First-principles data

DFT-PBEsol predicts that RbTi5O4Te2 (P4/mmm) has a shear modulus of 36 GPa and a Young's modulus of 92 GPa.

r2SCAN+rVV10 gives AgLaOTe (No. 129) a formation energy of -2.13 eV/atom.

DFT (r2SCAN) gives NiPt3 (P63/mmc) (remark: the magnetic order is undecided) a net magnetic moment of 0.45 μB/atom.

r2SCAN+rVV10 predicts that Ag8Cd3InCmSn3Te12S4 (No. 6) has a shear modulus of 12 GPa and a Young's modulus of 33 GPa.